Simulation summary

| Formula | Space group | System | Method | Remark | Ionization potential [eV] |
|---|---|---|---|---|---|
| Sr3Nb2O8 (0001) surface | R-3m | outermost layer Sr, subsurface 3 O, from the bulk band edges | HSE | - | 5.19 |
| ZnMnAl4Se8 (001) surface | P-4 | outermost layer half a layer of Al, subsurface 2 Se and ZnAl, from the bulk band edges | HSE | - | 7.65 |
| Sr3CoNb2O9 (201) surface | C2/m | outermost layer SrO (out of Sr3O3), subsurface CoNb2O6, from the bulk band edges | r2SCAN+U | - | 3.84 |
| MgSnAsP (010) surface | Cc | outermost layer Mg, subsurface SnAsP, from the bulk band edges | r2SCAN+rVV10 | - | 5.44 |
| Ca3MgO4 (001) surface | Pmmm | outermost layer half a layer of CaO, subsurface Ca, from the bulk band edges | r²SCAN | - | 4.32 |
| Bi2O(SO4)2 (001) surface | P-1 | outermost layer O, subsurface O and O, from the bulk band edges | r²SCAN | - | 8.01 |
| Y2MnS4 | Cmc21 | (130) surface, ending in S over Y and S, from the bulk band edges | r²SCAN | - | 4.85 |
| Sr6Fe(CN2)2N3 (010) surface | P2_12_12 | outermost layer half a layer of N, subsurface C, N, Sr, Sr, SrN, FeN, SrN, Sr, Sr, N, C, 2 N and C, from the bulk band edges | r²SCAN | - | 2.79 |
| Ag2GeSeS2 (100) surface | Cmc2_1 | outermost layer Ag, subsurface S, from the bulk band edges | r²SCAN | - | 5.61 |
| Ba3FeN3 (10-10) surface | P6_3/m | outermost layer Ba, subsurface N, from the bulk band edges | HSE | - | 1.86 |
| Ag2ZnGeTe4 (110) surface | I-4 | outermost layer Te, subsurface AgZn, from the bulk band edges | r2SCAN+rVV10 | - | 5.58 |
| CaLa2Se4 (100) surface | I-42d | outermost layer half a layer of Ca, subsurface 2 Se, from the bulk band edges | r2SCAN+rVV10 | - | 4.72 |
| La2ZnSnO6 (10-14) surface | R-3 | outermost layer 2 O, subsurface La2ZnSnO2, from the bulk band edges | r²SCAN | - | 6.13 |
| Ag2CdSnTe3S (11-1) surface | Cm | outermost layer Ag, subsurface Te, from the bulk band edges | HSE | - | 5.77 |
| δ-Y2S3 | P21/m | (001) surface, ending in S over Y, from the bulk band edges | HSE | - | 5.81 |
| Ca2YSbO6 (01-12) surface | R-3 | outermost layer CaO, subsurface CaO, from the bulk band edges | r²SCAN | - | 5.08 |
| NaTmS2 (10-14) surface | R-3m | outermost layer S, subsurface NaTm, from the bulk band edges | HSE | 4f levels left out | 5.84 |
| Rb2Ag(SCN)3 | P21/c | (110) surface, ending in half a plane of Ag over Ag, from the bulk band edges | r²SCAN | - | 5.55 |
| Ba2Hf3O8 (100) surface | C2/m | outermost layer Ba, subsurface 4 O, from the bulk band edges | r²SCAN | - | 3.27 |
| Ba2SrWO6 (101) surface | I4/m | outermost layer half a layer of Sr, subsurface O, from the bulk band edges | HSE | - | 3.93 |
| La3AgGeS7 (11-20) surface | P6_3 | outermost layer La, subsurface S, from the bulk band edges | HSE | - | 4.79 |
| TlSnPS4 (010) surface | Pna2_1 | outermost layer Tl (out of TlPS), subsurface S, S, PS (out of TlPS), Sn, S, S, Sn, TlPS, S, S, S, S, TlPS and Sn, from the bulk band edges | r2SCAN+rVV10 | - | 4.98 |
| FeSnF6 (110) surface | P-1 | outermost layer F, subsurface 2 F, from the bulk band edges | HSE | - | 7.36 |
| Li2CuW2O8 (2-10) surface | P-1 | outermost layer O (out of CuO4), subsurface Li (out of LiO2), 2 O (out of LiO2), W, CuO3 (out of CuO4) and W, from the bulk band edges | r²SCAN | - | 7.23 |